Within DFT (HSE06), ZnCr(BO3)2 (R-3) (start: HSE06) is found to have a bandgap of the HSE06 calculation used as input to G0W0 of 1.91 eV.